DFT results

| compound | space group | system | functional | result |
|---|---|---|---|---|
| GdO$_2$ | C2/m, no. 12 | (010)-oriented surface, film 7.8 angstroms in thickness | DFT (r2SCAN) | surface energy 1.3 J/m2 |
| MgHfNiZn | F-43m | (110) surface, 8.9 Å film | vdW-DF-cx | work function 3.6 eV |
| CsRhSe$_2$ | R3m, no. 160 | neutral copper in an interstitial position, 28-atom supercell | DFT (r2SCAN) | net spin moment of the cell 1.001 μB; largest spin moment on one atom 0.141 μB |
| HfScMn4Al8 | P4/mmm | - | rVV10 | net moment 0.5 μB/atom |